| crystal | system | theory | theoretical band gap [eV] |
|---|---|---|---|
| ordered In0.5Ga0.5Se | 2D sheet | HSE03 | 2.40 |